Relaxed structures from a DFT study of Mg at the coincidence interface of Mo(110) with TiN(001)

They can include metastable forms and reference structures, such as a clean host or a free molecule. Learned potentials proposed many of the starting structures, and made any amorphous part.

A periodic cell (MgMo69N40Ti40), relaxed in r2SCAN with the first 32 atoms held:
150
Lattice="8.1857 0 0 1.819 10.29 0 0 0 22.2019" pbc="T T T"
N 4.09 0.006 18.455
N 6.087 2.063 18.514
N 3.911 8.24 18.514
N 8.182 0.006 18.633
Ti 6.169 0.065 18.627
Ti 4.034 2.012 18.583
Ti 6.021 4.099 18.626
Ti 3.978 6.204 18.626
Ti 5.964 8.291 18.583
Ti 3.829 10.238 18.627
N 2.019 2.012 18.674
Ti 8.172 2.114 18.725
N 4.009 4.093 18.707
N 8.087 4.115 18.713
Ti 1.993 4.153 18.685
N 1.911 6.188 18.713
N 5.989 6.21 18.707
Ti 8.005 6.15 18.685
Ti 1.826 8.189 18.725
N 7.979 8.291 18.674
Mo 4.085 3.926 20.912
Mo 5.914 6.377 20.912
Mo 2.296 1.406 21.02
Mo 7.702 8.897 21.02
Mo 7.676 1.219 21.227
Mo 5.025 1.287 21.184
Mo 6.89 3.856 21.203
Mo 3.109 6.447 21.203
Mo 4.973 9.016 21.184
Mo 2.322 9.084 21.227
Mo 1.296 3.853 21.275
Mo 8.702 6.45 21.275
Mo 3.182 2.594 1.115
Mo 5.883 2.568 1.101
Mo 5.007 5.138 1.098
Mo 4.12 7.711 1.101
Mo 6.824 7.689 1.116
Mo 5.911 10.286 1.066
Mo 1.375 0.037 1.161
Mo 0.461 2.543 1.176
Mo 2.308 5.133 1.153
Mo 7.702 5.147 1.157
Mo 9.545 7.738 1.175
Mo 8.633 10.245 1.164
Mo 2.295 1.265 3.357
Mo 5.005 1.274 3.359
Mo 7.725 1.272 3.377
Mo 1.376 3.834 3.366
Mo 4.104 3.845 3.367
Mo 6.82 3.843 3.363
Mo 3.202 6.41 3.355
Mo 5.905 6.42 3.353
Mo 8.645 6.419 3.361
Mo 2.288 8.991 3.367
Mo 5.016 8.983 3.368
Mo 7.712 8.997 3.351
Mo 7.718 5.094 5.535
Mo 1.382 7.729 5.525
Mo 0.473 2.533 5.581
Mo 3.211 2.547 5.6
Mo 5.911 2.538 5.584
Mo 2.276 5.13 5.595
Mo 5.011 5.115 5.593
Mo 4.109 7.694 5.573
Mo 6.837 7.677 5.63
Mo 3.199 10.27 5.597
Mo 5.918 10.268 5.577
Mo 8.635 10.261 5.604
Mg 8.691 6.392 7.727
Mo 2.295 1.234 7.804
Mo 7.742 1.222 7.808
Mo 1.386 3.736 7.804
Mo 4.114 3.852 7.839
Mo 6.92 3.86 7.796
Mo 3.177 6.368 7.781
Mo 5.874 6.373 7.843
Mo 4.971 8.925 7.843
Mo 2.258 8.956 7.813
Mo 7.693 8.989 7.822
Mo 5.046 1.304 7.853
Mo 6.393 0.143 9.974
Mo 3.734 2.058 10.021
Mo 8.343 2.437 9.991
Mo 3.589 10.132 9.963
Mo 5.738 4.079 10.083
Mo 2.181 4.539 10.059
Mo 4.262 6.32 10.08
Mo 1.597 7.848 10.059
Mo 6.229 8.305 10.059
Mo 7.773 6.009 10.171
Ti 4.075 0.034 12.068
Ti 8.171 0.024 12.104
Ti 1.983 2.098 12.115
Ti 6.079 2.079 12.116
Ti 3.896 8.265 12.146
N 2.017 0.021 12.171
N 6.139 0.035 12.173
N 4.017 2.074 12.199
N 8.137 2.092 12.186
Ti 8.088 4.133 12.173
Ti 3.979 4.152 12.184
Ti 1.9 6.2 12.199
Ti 5.985 6.197 12.215
N 1.841 8.245 12.208
N 5.955 8.28 12.224
Ti 7.987 8.258 12.165
N 6.023 4.119 12.251
N 1.946 4.158 12.256
N 3.95 6.219 12.259
N 8.021 6.18 12.266
Ti 2.028 0.019 14.281
N 4.081 0.023 14.25
Ti 6.134 0.03 14.283
N 8.174 0.022 14.285
N 1.987 2.078 14.309
Ti 4.03 2.068 14.298
N 6.084 2.075 14.277
Ti 8.135 2.081 14.291
N 3.989 4.134 14.349
Ti 6.03 4.121 14.338
N 8.082 4.133 14.345
Ti 3.949 6.202 14.347
Ti 8.028 6.184 14.342
Ti 1.849 8.254 14.313
N 3.898 8.256 14.292
Ti 5.949 8.268 14.309
N 7.993 8.253 14.323
Ti 1.95 4.136 14.358
N 1.898 6.195 14.355
N 5.991 6.194 14.362
N 2.035 0.015 16.448
Ti 4.085 0.015 16.44
N 6.136 0.013 16.446
N 4.039 2.068 16.45
Ti 8.179 0.014 16.486
Ti 1.983 2.064 16.508
Ti 6.097 2.062 16.457
N 8.136 2.067 16.481
N 1.945 4.126 16.526
Ti 3.988 4.122 16.532
N 6.044 4.129 16.495
Ti 8.095 4.117 16.514
Ti 1.894 6.196 16.514
N 3.946 6.187 16.497
Ti 6.003 6.191 16.535
N 8.044 6.189 16.523
N 5.951 8.248 16.455
N 1.853 8.251 16.488
Ti 3.892 8.255 16.457
Ti 8.007 8.255 16.507

A slab (MgMo69N40Ti40), relaxed in r2SCAN with the first 32 atoms held:
150
Lattice="8.1857 0 0 1.819 10.29 0 0 0 33.25" pbc="T T F"
N 4.089 0.005 12.863
N 6.086 2.062 12.922
N 3.911 8.238 12.922
N 8.182 0.005 13.041
Ti 6.168 0.064 13.035
Ti 4.034 2.011 12.991
Ti 6.02 4.098 13.034
Ti 3.977 6.202 13.034
Ti 5.963 8.289 12.991
Ti 3.829 10.236 13.035
N 2.019 2.01 13.082
Ti 8.172 2.113 13.133
N 4.009 4.092 13.115
N 8.086 4.113 13.121
Ti 1.993 4.152 13.093
Ti 8.005 6.148 13.093
N 1.911 6.187 13.121
N 5.988 6.208 13.115
Ti 1.825 8.187 13.133
N 7.979 8.29 13.082
Mo 4.084 3.924 15.32
Mo 5.913 6.376 15.32
Mo 2.296 1.404 15.428
Mo 7.701 8.896 15.428
Mo 7.676 1.217 15.636
Mo 5.024 1.285 15.592
Mo 6.889 3.854 15.612
Mo 3.108 6.446 15.612
Mo 4.973 9.015 15.592
Mo 2.321 9.083 15.636
Mo 1.295 3.851 15.683
Mo 8.702 6.449 15.683
N 2.042 0.005 6.498
N 6.136 0.005 6.498
N 4.043 2.067 6.505
N 8.138 2.067 6.509
N 1.952 4.123 6.532
N 6.045 4.124 6.524
N 3.952 6.176 6.524
N 8.045 6.177 6.532
N 1.859 8.233 6.509
N 5.954 8.233 6.505
Ti 4.089 0.005 6.669
Ti 8.182 0.005 6.69
Ti 1.997 2.068 6.703
Ti 6.091 2.069 6.685
Ti 3.998 4.125 6.712
Ti 8.091 4.125 6.714
Ti 1.906 6.175 6.714
Ti 5.999 6.176 6.712
Ti 3.906 8.23 6.685
Ti 8 8.232 6.703
Ti 2.038 0.005 8.713
N 4.089 0.005 8.677
Ti 6.14 0.005 8.713
N 8.182 0.005 8.716
N 1.997 2.065 8.735
Ti 4.042 2.066 8.722
N 6.092 2.065 8.701
Ti 8.14 2.064 8.722
Ti 1.952 4.121 8.746
Ti 6.044 4.125 8.739
N 8.091 4.122 8.747
N 1.906 6.178 8.746
Ti 3.953 6.175 8.739
Ti 8.045 6.179 8.746
Ti 1.857 8.236 8.722
N 3.905 8.235 8.701
Ti 5.956 8.234 8.722
N 8 8.235 8.735
N 3.998 4.122 8.751
N 5.999 6.178 8.752
Ti 4.089 0.005 10.83
Ti 6.102 2.06 10.843
Ti 3.895 8.24 10.843
N 2.038 0.005 10.871
N 6.14 0.005 10.871
Ti 8.182 0.005 10.862
Ti 1.989 2.057 10.879
N 4.042 2.064 10.872
N 8.141 2.062 10.904
N 1.95 4.12 10.931
Ti 3.994 4.117 10.907
N 6.047 4.125 10.903
Ti 8.098 4.114 10.885
Ti 1.899 6.187 10.885
N 3.951 6.176 10.903
Ti 6.003 6.183 10.909
N 8.047 6.18 10.932
N 1.856 8.238 10.904
N 5.956 8.236 10.872
Ti 8.008 8.243 10.879
Mo 4.089 0.002 17.674
Mo 3.179 2.601 17.727
Mo 5.88 2.579 17.709
Mo 4.997 5.148 17.71
Mo 4.116 7.715 17.713
Mo 6.822 7.694 17.733
Mo 1.369 0.043 17.775
Mo 0.46 2.551 17.793
Mo 2.299 5.143 17.769
Mo 7.695 5.156 17.768
Mo 9.539 7.745 17.788
Mo 8.631 10.252 17.774
Mo 2.29 1.277 19.969
Mo 5.001 1.287 19.97
Mo 7.712 1.293 19.976
Mo 1.36 3.855 19.975
Mo 4.094 3.855 19.967
Mo 6.812 3.868 19.969
Mo 3.184 6.429 19.978
Mo 5.897 6.437 19.974
Mo 8.644 6.428 19.986
Mo 2.282 9.004 19.985
Mo 5.002 9.004 19.977
Mo 7.708 9.005 19.977
Mo 1.346 0.006 22.198
Mo 0.455 2.572 22.188
Mo 3.181 2.567 22.2
Mo 5.895 2.556 22.203
Mo 5.008 5.147 22.206
Mo 7.725 5.141 22.195
Mo 2.282 5.16 22.217
Mo 4.101 7.736 22.215
Mo 6.833 7.707 22.197
Mo 9.548 7.718 22.214
Mo 5.893 10.28 22.225
Mo 8.635 10.282 22.211
Mo 7.716 1.293 24.419
Mo 1.378 3.849 24.426
Mo 4.101 3.846 24.434
Mo 6.833 3.855 24.434
Mo 5.868 6.44 24.411
Mo 2.302 8.974 24.445
Mo 5.027 8.986 24.398
Mo 7.717 9.027 24.422
Mo 2.274 1.268 24.451
Mo 4.988 1.292 24.466
Mo 3.177 6.431 24.451
Mo 8.613 6.459 24.475
Mo 3.181 2.608 26.529
Mo 5.915 2.633 26.52
Mo 2.299 5.089 26.522
Mo 5.025 5.105 26.506
Mo 7.761 5.123 26.514
Mo 1.389 7.712 26.48
Mo 8.752 10.265 26.529
Mo 1.18 0.105 26.554
Mo 0.481 2.55 26.578
Mg 6.643 7.832 26.805

A slab (MgMo69N40Ti40), relaxed in r2SCAN with the first 32 atoms held:
150
Lattice="8.1857 0 0 1.819 10.29 0 0 0 33.25" pbc="T T F"
N 4.089 0.005 12.863
N 6.086 2.062 12.922
N 3.911 8.238 12.922
N 8.182 0.005 13.041
Ti 6.168 0.064 13.035
Ti 4.034 2.011 12.991
Ti 6.02 4.098 13.034
Ti 3.977 6.202 13.034
Ti 5.963 8.289 12.991
Ti 3.829 10.236 13.035
N 2.019 2.01 13.082
Ti 8.172 2.113 13.133
N 4.009 4.092 13.115
N 8.086 4.113 13.121
Ti 1.993 4.152 13.093
Ti 8.005 6.148 13.093
N 1.911 6.187 13.121
N 5.988 6.208 13.115
Ti 1.825 8.187 13.133
N 7.979 8.29 13.082
Mo 4.084 3.924 15.32
Mo 5.913 6.376 15.32
Mo 2.296 1.404 15.428
Mo 7.701 8.896 15.428
Mo 7.676 1.217 15.636
Mo 5.024 1.285 15.592
Mo 6.889 3.854 15.612
Mo 3.108 6.446 15.612
Mo 4.973 9.015 15.592
Mo 2.321 9.083 15.636
Mo 1.295 3.851 15.683
Mo 8.702 6.449 15.683
N 2.042 0.005 6.499
N 6.136 0.005 6.499
N 4.043 2.067 6.505
N 8.138 2.067 6.509
N 1.952 4.123 6.532
N 6.045 4.124 6.524
N 3.952 6.176 6.524
N 8.045 6.177 6.532
N 1.859 8.233 6.509
N 5.954 8.233 6.506
Ti 4.089 0.005 6.67
Ti 8.182 0.005 6.69
Ti 1.997 2.068 6.703
Ti 6.091 2.07 6.686
Ti 3.998 4.124 6.713
Ti 8.091 4.125 6.715
Ti 1.906 6.175 6.714
Ti 5.999 6.176 6.713
Ti 3.906 8.231 6.686
Ti 8 8.232 6.703
Ti 2.038 0.005 8.714
N 4.089 0.005 8.677
Ti 6.14 0.005 8.714
N 8.182 0.005 8.716
N 1.997 2.065 8.735
Ti 4.042 2.066 8.722
N 6.092 2.065 8.701
Ti 8.14 2.064 8.722
Ti 1.952 4.121 8.747
Ti 6.044 4.125 8.74
N 8.092 4.122 8.747
N 1.906 6.178 8.747
Ti 3.953 6.175 8.739
Ti 8.045 6.179 8.746
Ti 1.857 8.236 8.722
N 3.905 8.235 8.701
Ti 5.955 8.234 8.723
N 8.001 8.235 8.735
N 3.998 4.122 8.752
N 6 6.178 8.752
Ti 4.089 0.005 10.83
Ti 6.102 2.06 10.843
Ti 3.895 8.24 10.843
N 2.038 0.005 10.872
N 6.14 0.005 10.872
Ti 8.182 0.005 10.861
Ti 1.989 2.057 10.879
N 4.042 2.064 10.872
N 8.141 2.062 10.905
N 1.95 4.12 10.932
Ti 3.994 4.117 10.909
N 6.046 4.125 10.904
Ti 8.098 4.114 10.885
Ti 1.9 6.187 10.885
N 3.951 6.176 10.903
Ti 6.003 6.183 10.909
N 8.047 6.18 10.932
N 1.856 8.238 10.904
N 5.956 8.236 10.872
Ti 8.008 8.243 10.879
Mo 4.089 0.004 17.678
Mo 3.178 2.599 17.724
Mo 5.878 2.58 17.712
Mo 5 5.152 17.714
Mo 4.117 7.722 17.71
Mo 6.82 7.703 17.727
Mo 1.368 0.043 17.78
Mo 0.459 2.552 17.789
Mo 2.304 5.145 17.771
Mo 7.693 5.157 17.765
Mo 9.538 7.75 17.789
Mo 8.63 10.257 17.779
Mo 2.292 1.286 19.97
Mo 4.999 1.295 19.977
Mo 7.709 1.288 19.991
Mo 1.359 3.861 19.966
Mo 4.101 3.858 19.974
Mo 6.82 3.865 19.974
Mo 3.179 6.437 19.976
Mo 5.893 6.439 19.968
Mo 8.636 6.448 19.978
Mo 2.288 9.01 19.984
Mo 5.007 9.004 19.984
Mo 7.705 9.017 19.981
Mo 4.092 0.013 22.239
Mo 0.466 2.576 22.195
Mo 3.179 2.593 22.196
Mo 5.884 2.554 22.216
Mo 7.72 5.138 22.177
Mo 2.281 5.162 22.182
Mo 5.006 5.156 22.189
Mo 4.103 7.746 22.223
Mo 6.823 7.719 22.221
Mo 9.533 7.724 22.208
Mo 3.172 10.288 22.212
Mo 8.642 10.286 22.214
Mo 2.301 1.278 24.409
Mo 7.715 1.312 24.424
Mo 1.345 3.862 24.425
Mo 4.107 3.867 24.448
Mo 6.825 3.884 24.376
Mo 3.178 6.412 24.378
Mo 5.902 6.433 24.438
Mo 8.669 6.423 24.426
Mo 7.688 9.025 24.436
Mo 5.033 1.296 24.467
Mo 2.261 9.009 24.48
Mo 4.956 8.976 24.494
Mo 1.529 0.059 26.375
Mo 3.041 2.549 26.514
Mo 8.614 2.619 26.477
Mo 1.37 7.593 26.475
Mo 6.973 7.697 26.494
Mo 2.336 5.061 26.585
Mo 7.633 5.144 26.559
Mo 4.599 6.202 26.748
Mg 6.697 0.137 26.843
Mo 5.42 3.93 26.769

A slab (MgMo69N40Ti40), relaxed in r2SCAN with the first 32 atoms held:
150
Lattice="8.1857 0 0 1.819 10.29 0 0 0 33.25" pbc="T T F"
N 4.089 0.005 12.863
N 6.086 2.062 12.922
N 3.911 8.238 12.922
N 8.182 0.005 13.041
Ti 6.168 0.064 13.035
Ti 4.034 2.011 12.991
Ti 6.02 4.098 13.034
Ti 3.977 6.202 13.034
Ti 5.963 8.289 12.991
Ti 3.829 10.236 13.035
N 2.019 2.01 13.082
Ti 8.172 2.113 13.133
N 4.009 4.092 13.115
N 8.086 4.113 13.121
Ti 1.993 4.152 13.093
Ti 8.005 6.148 13.093
N 1.911 6.187 13.121
N 5.988 6.208 13.115
Ti 1.825 8.187 13.133
N 7.979 8.29 13.082
Mo 4.084 3.924 15.32
Mo 5.913 6.376 15.32
Mo 2.296 1.404 15.428
Mo 7.701 8.896 15.428
Mo 7.676 1.217 15.636
Mo 5.024 1.285 15.592
Mo 6.889 3.854 15.612
Mo 3.108 6.446 15.612
Mo 4.973 9.015 15.592
Mo 2.321 9.083 15.636
Mo 1.295 3.851 15.683
Mo 8.702 6.449 15.683
N 2.042 0.005 6.498
N 6.136 0.005 6.498
N 4.043 2.067 6.505
N 8.138 2.067 6.509
N 1.952 4.123 6.532
N 6.045 4.124 6.523
N 3.953 6.176 6.523
N 8.045 6.177 6.532
N 1.859 8.233 6.509
N 5.954 8.233 6.505
Ti 4.089 0.005 6.669
Ti 8.182 0.005 6.69
Ti 1.997 2.068 6.702
Ti 6.091 2.069 6.685
Ti 3.998 4.124 6.712
Ti 8.091 4.125 6.714
Ti 1.906 6.175 6.714
Ti 5.999 6.176 6.712
Ti 3.906 8.231 6.685
Ti 8 8.232 6.702
Ti 2.038 0.005 8.713
N 4.089 0.005 8.676
Ti 6.14 0.005 8.713
N 8.182 0.005 8.716
N 1.997 2.064 8.734
Ti 4.042 2.066 8.722
N 6.092 2.065 8.701
Ti 8.14 2.064 8.721
Ti 1.953 4.121 8.745
Ti 6.044 4.125 8.738
N 8.091 4.122 8.746
N 1.906 6.178 8.746
Ti 3.953 6.175 8.738
Ti 8.045 6.18 8.745
Ti 1.857 8.236 8.721
N 3.906 8.235 8.7
Ti 5.955 8.234 8.721
N 8.001 8.235 8.734
N 3.997 4.122 8.751
N 6 6.178 8.751
Ti 4.089 0.005 10.829
Ti 6.102 2.06 10.843
Ti 3.895 8.241 10.843
N 2.038 0.004 10.871
N 6.14 0.005 10.872
Ti 8.182 0.005 10.861
Ti 1.989 2.057 10.879
N 4.042 2.064 10.872
N 8.141 2.062 10.904
N 1.951 4.12 10.931
Ti 3.994 4.117 10.908
N 6.046 4.125 10.903
Ti 8.098 4.114 10.885
Ti 1.9 6.187 10.885
N 3.951 6.175 10.903
Ti 6.003 6.183 10.908
N 8.046 6.18 10.931
N 1.856 8.237 10.904
N 5.956 8.236 10.872
Ti 8.008 8.243 10.879
Mo 4.088 0.008 17.671
Mo 3.175 2.606 17.73
Mo 5.88 2.586 17.709
Mo 4.999 5.153 17.713
Mo 4.118 7.72 17.713
Mo 6.821 7.699 17.726
Mo 1.367 0.048 17.778
Mo 0.457 2.555 17.784
Mo 2.301 5.145 17.772
Mo 7.697 5.159 17.773
Mo 9.54 7.75 17.788
Mo 8.63 10.257 17.783
Mo 2.287 1.288 19.966
Mo 4.99 1.299 19.979
Mo 7.707 1.299 19.981
Mo 1.357 3.867 19.986
Mo 4.104 3.861 19.977
Mo 6.814 3.866 19.974
Mo 3.182 6.436 19.967
Mo 5.897 6.441 19.978
Mo 8.631 6.448 19.979
Mo 2.288 9.003 19.984
Mo 5.005 9.005 19.974
Mo 7.705 9.021 19.963
Mo 1.364 0.021 22.196
Mo 4.098 0.017 22.228
Mo 6.82 0.002 22.195
Mo 3.176 2.591 22.2
Mo 5.899 2.569 22.23
Mo 8.632 2.58 22.208
Mo 4.989 5.147 22.208
Mo 7.704 5.141 22.2
Mo 2.275 5.163 22.185
Mo 4.107 7.737 22.213
Mo 6.818 7.726 22.22
Mo 9.539 7.727 22.197
Mo 2.277 1.28 24.43
Mo 4.998 1.296 24.401
Mo 7.709 1.301 24.439
Mo 4.079 3.848 24.418
Mo 1.343 3.869 24.372
Mo 8.65 6.438 24.419
Mo 2.273 9.015 24.387
Mo 6.791 3.872 24.479
Mo 3.215 6.441 24.452
Mo 5.924 6.431 24.453
Mo 4.996 9.039 24.464
Mo 7.695 9.028 24.455
Mo 2.97 2.727 26.536
Mo 2.254 5.154 26.535
Mo 7.907 5.182 26.489
Mo 6.796 7.635 26.509
Mo 4.007 7.781 26.5
Mo 1.279 0.03 26.552
Mo 0.532 2.576 26.55
Mo 9.52 7.799 26.569
Mo 8.842 10.164 26.571
Mg 5.088 5.03 26.916

A slab (MgMo70N40Ti40), relaxed in r2SCAN with the first 32 atoms held:
151
Lattice="8.1857 0 0 1.819 10.29 0 0 0 33.25" pbc="T T F"
N 4.089 0.005 12.863
N 6.086 2.062 12.922
N 3.911 8.238 12.922
N 8.182 0.005 13.041
Ti 6.168 0.064 13.035
Ti 4.034 2.011 12.991
Ti 6.02 4.098 13.034
Ti 3.977 6.202 13.034
Ti 5.963 8.289 12.991
Ti 3.829 10.236 13.035
N 2.019 2.01 13.082
Ti 8.172 2.113 13.133
N 4.009 4.092 13.115
N 8.086 4.113 13.121
Ti 1.993 4.152 13.093
Ti 8.005 6.148 13.093
N 1.911 6.187 13.121
N 5.988 6.208 13.115
Ti 1.825 8.187 13.133
N 7.979 8.29 13.082
Mo 4.084 3.924 15.32
Mo 5.913 6.376 15.32
Mo 2.296 1.404 15.428
Mo 7.701 8.896 15.428
Mo 7.676 1.217 15.636
Mo 5.024 1.285 15.592
Mo 6.889 3.854 15.612
Mo 3.108 6.446 15.612
Mo 4.973 9.015 15.592
Mo 2.321 9.083 15.636
Mo 1.295 3.851 15.683
Mo 8.702 6.449 15.683
Mg 7.977 10.277 4.26
N 2.042 0.005 6.503
N 6.135 0.005 6.475
N 4.035 2.076 6.528
N 8.141 2.073 6.527
N 1.951 4.123 6.542
N 6.044 4.127 6.529
N 3.953 6.175 6.534
N 8.046 6.174 6.537
N 1.868 8.223 6.534
N 5.95 8.227 6.523
Ti 4.066 0.01 6.644
Ti 1.994 2.072 6.705
Ti 6.085 2.092 6.659
Ti 3.995 4.125 6.715
Ti 8.093 4.125 6.716
Ti 1.909 6.174 6.718
Ti 5.997 6.175 6.713
Ti 3.909 8.226 6.689
Ti 8.006 8.209 6.671
Ti 1.839 10.289 6.659
Ti 2.039 0.004 8.711
N 4.088 0.005 8.672
Ti 6.138 0.005 8.662
N 8.182 0.004 8.707
N 1.995 2.066 8.738
Ti 4.044 2.063 8.725
N 6.091 2.064 8.694
Ti 8.135 2.06 8.721
Ti 6.046 4.122 8.739
N 8.091 4.122 8.749
Ti 3.955 6.175 8.746
Ti 8.043 6.181 8.745
Ti 1.855 8.238 8.726
N 3.906 8.234 8.705
Ti 5.96 8.239 8.722
N 8.002 8.236 8.726
Ti 1.95 4.122 8.754
N 3.997 4.122 8.754
N 1.906 6.178 8.75
N 5.999 6.179 8.753
Ti 4.092 0.005 10.831
Ti 6.103 2.056 10.846
Ti 3.896 8.244 10.843
N 2.038 0.005 10.869
N 6.141 0.005 10.868
Ti 8.18 0.005 10.868
Ti 1.988 2.053 10.878
N 4.041 2.063 10.874
N 8.141 2.062 10.908
N 1.95 4.12 10.934
Ti 3.995 4.115 10.908
N 6.046 4.123 10.902
Ti 8.097 4.112 10.886
Ti 1.899 6.188 10.885
N 3.951 6.176 10.905
Ti 6.003 6.184 10.908
N 8.047 6.181 10.931
N 1.856 8.238 10.907
N 5.957 8.237 10.873
Ti 8.008 8.246 10.889
Mo 4.089 0.005 17.677
Mo 3.177 2.6 17.727
Mo 5.879 2.579 17.711
Mo 4.998 5.15 17.71
Mo 4.118 7.721 17.712
Mo 6.82 7.7 17.727
Mo 1.367 0.044 17.778
Mo 0.459 2.551 17.789
Mo 2.303 5.143 17.767
Mo 7.693 5.157 17.767
Mo 9.537 7.749 17.789
Mo 8.63 10.255 17.778
Mo 2.294 1.281 19.977
Mo 4.994 1.294 19.978
Mo 7.707 1.289 19.986
Mo 1.357 3.856 19.976
Mo 4.101 3.859 19.971
Mo 6.816 3.865 19.973
Mo 3.18 6.435 19.973
Mo 5.895 6.44 19.972
Mo 8.64 6.443 19.975
Mo 2.29 9.01 19.986
Mo 5.003 9.006 19.978
Mo 7.702 9.019 19.977
Mo 1.355 0.01 22.21
Mo 6.823 -0.001 22.21
Mo 0.461 2.577 22.199
Mo 3.174 2.584 22.21
Mo 5.883 2.556 22.211
Mo 4.998 5.149 22.195
Mo 7.718 5.138 22.184
Mo 2.277 5.161 22.184
Mo 4.113 7.744 22.211
Mo 6.822 7.715 22.21
Mo 9.535 7.722 22.199
Mo 4.089 0.005 22.25
Mo 2.282 1.271 24.449
Mo 7.692 1.313 24.429
Mo 1.339 3.866 24.419
Mo 4.104 3.855 24.436
Mo 6.824 3.875 24.384
Mo 3.172 6.424 24.383
Mo 5.891 6.443 24.438
Mo 8.658 6.434 24.419
Mo 2.305 8.986 24.429
Mo 7.715 9.028 24.448
Mo 4.991 1.312 24.472
Mo 5.006 8.986 24.473
Mo 3.044 2.578 26.511
Mo 8.611 2.614 26.516
Mo 1.388 7.685 26.515
Mo 6.952 7.724 26.508
Mo 1.167 0.106 26.578
Mo 2.333 5.091 26.56
Mo 7.665 5.212 26.561
Mo 8.833 10.191 26.578
Mo 5.406 4.02 26.749
Mo 4.587 6.29 26.75

A slab (MgMo70N40Ti40), relaxed in r2SCAN with the first 32 atoms held:
151
Lattice="8.1857 0 0 1.819 10.29 0 0 0 33.25" pbc="T T F"
N 4.089 0.005 12.863
N 6.086 2.062 12.922
N 3.911 8.238 12.922
N 8.182 0.005 13.041
Ti 6.168 0.064 13.035
Ti 4.034 2.011 12.991
Ti 6.02 4.098 13.034
Ti 3.977 6.202 13.034
Ti 5.963 8.289 12.991
Ti 3.829 10.236 13.035
N 2.019 2.01 13.082
Ti 8.172 2.113 13.133
N 4.009 4.092 13.115
N 8.086 4.113 13.121
Ti 1.993 4.152 13.093
Ti 8.005 6.148 13.093
N 1.911 6.187 13.121
N 5.988 6.208 13.115
Ti 1.825 8.187 13.133
N 7.979 8.29 13.082
Mo 4.084 3.924 15.32
Mo 5.913 6.376 15.32
Mo 2.296 1.404 15.428
Mo 7.701 8.896 15.428
Mo 7.676 1.217 15.636
Mo 5.024 1.285 15.592
Mo 6.889 3.854 15.612
Mo 3.108 6.446 15.612
Mo 4.973 9.015 15.592
Mo 2.321 9.083 15.636
Mo 1.295 3.851 15.683
Mo 8.702 6.449 15.683
Mg 5.891 10.268 3.425
N 2.037 0.006 6.507
N 6.141 0.004 6.507
N 4.043 2.073 6.513
N 8.138 2.067 6.508
N 1.952 4.124 6.532
N 6.045 4.124 6.525
N 3.953 6.176 6.525
N 8.045 6.176 6.532
N 1.86 8.233 6.508
N 5.955 8.227 6.513
Ti 4.089 0.005 6.64
Ti 8.182 0.005 6.692
Ti 1.996 2.069 6.701
Ti 6.091 2.069 6.683
Ti 3.998 4.125 6.713
Ti 8.091 4.125 6.714
Ti 1.907 6.175 6.713
Ti 5.999 6.175 6.713
Ti 3.906 8.231 6.683
Ti 8.002 8.231 6.701
Ti 2.043 0.005 8.711
N 4.089 0.005 8.675
Ti 6.135 0.005 8.711
N 8.182 0.005 8.717
N 1.996 2.065 8.734
Ti 4.042 2.061 8.72
N 6.092 2.064 8.7
Ti 8.139 2.063 8.722
Ti 1.953 4.121 8.746
Ti 6.044 4.123 8.739
N 8.092 4.122 8.746
N 1.906 6.178 8.746
Ti 3.954 6.177 8.739
Ti 8.044 6.179 8.746
Ti 1.858 8.237 8.722
N 3.906 8.235 8.7
Ti 5.955 8.239 8.719
N 8.001 8.235 8.734
N 3.998 4.122 8.752
N 6 6.178 8.752
Ti 4.089 0.005 10.833
Ti 6.101 2.059 10.843
Ti 3.896 8.241 10.843
N 2.037 0.005 10.872
N 6.141 0.005 10.872
Ti 8.182 0.005 10.862
Ti 1.989 2.057 10.879
N 4.041 2.064 10.873
N 8.141 2.062 10.904
N 1.95 4.12 10.931
Ti 3.995 4.117 10.909
N 6.047 4.125 10.903
Ti 8.097 4.113 10.884
Ti 1.9 6.187 10.884
N 3.951 6.176 10.903
Ti 6.003 6.183 10.909
N 8.047 6.18 10.931
N 1.856 8.238 10.904
N 5.956 8.236 10.873
Ti 8.008 8.243 10.88
Mo 4.089 0.004 17.676
Mo 3.177 2.599 17.726
Mo 5.88 2.578 17.711
Mo 4.999 5.149 17.71
Mo 4.119 7.72 17.711
Mo 6.821 7.699 17.726
Mo 1.367 0.044 17.778
Mo 0.46 2.55 17.788
Mo 2.304 5.142 17.766
Mo 7.694 5.156 17.766
Mo 9.538 7.748 17.788
Mo 8.631 10.254 17.778
Mo 2.296 1.279 19.975
Mo 4.996 1.292 19.976
Mo 7.708 1.288 19.985
Mo 1.358 3.855 19.973
Mo 4.103 3.857 19.969
Mo 6.818 3.863 19.971
Mo 3.182 6.433 19.971
Mo 5.897 6.439 19.97
Mo 8.642 6.442 19.973
Mo 2.292 9.008 19.984
Mo 5.004 9.004 19.977
Mo 7.704 9.017 19.975
Mo 1.357 0.008 22.208
Mo 4.091 0.003 22.248
Mo 0.463 2.575 22.196
Mo 3.176 2.582 22.206
Mo 5.885 2.554 22.208
Mo 5 5.147 22.192
Mo 7.72 5.136 22.181
Mo 2.279 5.159 22.181
Mo 4.115 7.742 22.208
Mo 6.824 7.713 22.207
Mo 9.537 7.72 22.196
Mo 8.644 10.288 22.206
Mo 2.284 1.269 24.445
Mo 7.694 1.311 24.425
Mo 1.341 3.864 24.415
Mo 4.106 3.853 24.432
Mo 6.826 3.873 24.38
Mo 3.174 6.422 24.379
Mo 5.893 6.441 24.433
Mo 8.659 6.432 24.415
Mo 2.308 8.984 24.426
Mo 7.717 9.025 24.444
Mo 4.993 1.311 24.469
Mo 5.008 8.984 24.471
Mo 3.043 2.578 26.507
Mo 8.613 2.612 26.512
Mo 1.391 7.684 26.512
Mo 6.956 7.721 26.506
Mo 1.168 0.106 26.575
Mo 2.333 5.091 26.556
Mo 7.668 5.21 26.556
Mo 8.834 10.189 26.573
Mo 5.409 4.016 26.743
Mo 4.591 6.286 26.746
